First-principles data

At the SCAN level, LaIrP in P63/mmc shows a volume of 20.5 Å^3/atom.
According to rVV10, TiNb$_2$Au$_9$ in #164 (remark: doubtful: a missing or small moment may come from starting with too little spin, or none) has a near-Fermi-level density of states (DOS, window half-width ≈ 0.4 eV) of 1.745 states/eV per atom and a largest single-site spin moment (m$_{max}$) of 0.000 μB.
According to DFT (r2SCAN), KLu2F7 in Cmmm has an electron effective mass of 0.58 m_0.
At the DFT (PBEsol) level, GaAl3P2Sb2 in R3m (+3.6% shear strain between [11-20] and [1-100]) (remark: doubtful: differences from other cells or methods may come from unequal k-meshes, smearings or other settings) shows a wavenumber of the lowest-lying optical phonon at the Brillouin zone centre (negative if imaginary) of 39.98 1/cm.
At the HSE12s level, Pb$_3$In$_2$O$_5$Se in #123 (remark: without LO-TO splitting) shows an ω$_{max}$(Γ) of 699 1/cm.
At the rVV10 level, In$_4$Se$_3$S in #8 shows a wavenumber of the lowest-lying optical phonon at the Brillouin zone centre (negative if imaginary) of 39.15 1/cm.
At the HSE06+D3(BJ) level, Sn2S3Te in P-3m1 (-0.5% biaxial strain in the (0001) plane) shows a calculated energy gap of 1.03 eV.
According to MS0, BeZnTe$_2$ in #31 has a harmonic average of the effective mass of holes over crystal directions of 0.305 m_0 and a total energy with respect to the P$\bar{4}$m2 structure of -4.64 meV per atom.
At the DFT (PBEsol) level, Be$_2$TeO in #8 shows a bulk modulus B of 52 GPa.
According to hybrid DFT (HSE06), SrSbNO$_2$ in #46 (remark: without LO-TO splitting) has an ω$_{max}$(Γ) of 916 1/cm.
According to MACE-MPA-0 (machine-learned potential), MgCu$_2$SiOTe$_3$ in #8 has a volume of 23.4 Å^3/atom.
At the MACE-MPA-0 (machine-learned potential) level, Ta$_2$Nb$_3$Mn in #166 (remark: without LO-TO splitting) shows an ω$_{max}$(Γ) of 304 1/cm.